Simulation summary

Crystal	Symmetry	Theory	Calculated electronic band gap [eV]
Hf3SnO8	I-42m	HSE06 hybrid DFT	5.37